{"formula": "intact Si–O bond near the interface between Si4O5N2 and Si(001)", "case": "1.4 Å into the amorphous Si4O5N2 from interface 1, total charge 0, reaction: among the atoms of Si-O + H2O, a step that breaks O-H and forms Si-O and O-H", "xc": "HSE06", "remark": "one path at one site in one model; an end point may not be fully relaxed; not checked against measurements", "relative energy of the initial state (zero: separated neutral site and H2O gas molecule) [eV]": -0.18, "EFS relative to neutral site + H2O(g) [eV]": 0.74}